First-principles data

We ran r2SCAN+D3(BJ)+SOC on a (001)-oriented surface of cubic Ge1 Pt1 Sr1 [P2₁3, #198] (film thickness 6.6 Å) and found that its electron work function is 3.4 eV.

We ran PBEsol on the (10-10) surface of CoAuCuSn3 [P-3m1] (7.0 Å film) and found that its electron work function is 4.2 eV.

When a (110) thin film of Al3 Nb1 Rh2 (thickness: approx. 8 Å, indexing: ordered cell, substitution: Ag for outermost Al) is calculated with PBEsol, the electron work function is 4.8 eV.

When a (110)-oriented surface of tetragonal Mo5 Ta4 Ti1 [P4/mmm, #123] (film thickness 6.8 Å) is calculated with r2SCAN+D3(BJ)-ATM, the electron work function is 4.7 eV.

When a (001)-oriented surface of orthorhombic Co1 Fe2 [Fmmm, #69] (film thickness 5.9 Å) is calculated with LDA, the electron work function is 4.6 eV.

When a (110)-oriented surface of tetragonal Ga4 Rh1 Sc5 [P4/mmm, #123] (film thickness 9.3 Å) is calculated with PBEsol, the electron work function is 3.8 eV.

We ran r2SCAN on a (010)-oriented surface of orthorhombic La2 Ni1 Sb1 [Pnma, #62] (film thickness 9.0 Å) and found that its electron work function is 3.1 eV.

We ran r2SCAN on a (010)-oriented surface of monoclinic Co2 Ge4 La3 [C2/m, #12] (film thickness 6.2 Å) and found that its electron work function is 3.3 eV.

When a 2D sheet of orthorhombic Ge1 Nb1 Te4 [Cmc2₁, #36] (1-layer-thick film) is calculated with HSE12s, the electron work function is 4.5 eV.

We ran r2SCAN+rVV10 on a (101)-oriented surface of tetragonal Ni4 Pt1 Sc5 [P4/mmm, #123] (film thickness 9.3 Å) and found that its electron work function is 3.8 eV.

We ran r2SCAN on a (100) film of Nb2Au (about 8 Å thick, with Zr for the outermost Nb) and found that its electron work function is 3.6 eV.

When a (0001)-oriented surface of hexagonal Ir3 Nb1 [P6₃/mmc, #194] (film thickness 8.9 Å) is calculated with r2SCAN, the electron work function is 5.4 eV.